Cs2TeI4 in I4/mmm, no. 139 by SCAN+rVV10 -> atomic volume 51.2 A^3/atom
TaSn2Se4Te2 in C2/m, no. 12, under biaxial strain of +1% in the (001) plane by r2SCAN+D3(BJ) -> atomic volume 28.0 A^3/atom
SrLaPSe in R3m, +0.8% biaxial strain in the (0001) plane by DFT (PBEsol) -> atomic volume 28.6 A^3/atom
2H-NbS2 by BEEF-vdW -> atomic volume 20.9 A^3/atom
Pb2MgI6 in C2/m, no. 12 by r2SCAN+D3(BJ) -> atomic volume 40.7 A^3/atom
Ga2Zn2CaN4 in Cm, no. 8 by PBEsol+D3 -> atomic volume 12.0 A^3/atom
Mg2Ca2AsSe2Cl in Imm2, no. 44 by PET-MAD-S 1.6 (machine-learned potential) -> atomic volume 23.7 A^3/atom
HgCd2S2Se in R3m by PET-OMAD-S (machine-learned potential) -> atomic volume 26.0 A^3/atom
Nb3HfS6 in R-3, no. 148 by hybrid DFT (HSE06) -> atomic volume 21.1 A^3/atom
ordered Bi2Se0.5Te2.5 in R-3m, no. 166 by r2SCAN+rVV10 -> atomic volume 33.9 A^3/atom
TaGeAs in I4mm by hybrid DFT (HSE06) -> atomic volume 16.2 A^3/atom
CdBeO2 in I-42d, no. 122, pressurized to 12 GPa by mBEEF -> atomic volume 9.8 A^3/atom